First-principles data

r2SCAN on HSE06 geometries gives Si_Al-Ca_Al in AlN (charge +1, spin 1/2, about C1 symmetry, nucleus: Al with 4 N at 1.86 to 1.90 Å, 1.9 Å from the atom with the most spin, the higher in isotropic coupling's size of 2 such) a quadrupole coupling eQVzz/h of ²⁷Al of 5.49 MHz and a net spin on the atom (in its Voronoi cell) of -0.006 electrons.